- LiTlF2 (P4/nmm, No. 129): r2SCAN volume per atom 14.6 Å^3/atom
- Eu2BiO4Cl (P4mm, No. 99): r²SCAN+rVV10 volume per atom 16.8 Å^3/atom